Computed values

hydroxylated monoclinic HfO2(-111) (2.3 terminal and 2.3 bridging OH per nm²) with 6.1 HF per nm² added, recoil ejection of H2O from the surface, 0.8847 eV recoil of H2O as a whole along the outward surface normal, no covalent bonds to the surface, O outermost, 1.31 nm² cell, 0 K, single trajectory / r2SCAN molecular dynamics (remark: may be off, as the trajectory didn't conserve energy well) / m(H2O) within the atomic spheres at t = 17.8 fs: 0.00 μ_B / m(H2O) within the atomic spheres at t = 37.3 fs: 0.00 μ_B / m(H2O) within the atomic spheres at t = 61.3 fs: 0.00 μ_B / m(H2O) within the atomic spheres at t = 91.3 fs: 0.00 μ_B